Simulation summary

Q: What does rev-vdW-DF2 give for BH/Mo(321)?
A: The nearest surface Mo distance from adsorbate B is 2.23 Å, the nearest surface Mo distance from adsorbate H is 2.08 Å and the B–H bond length in the adsorbate is 1.27 Å.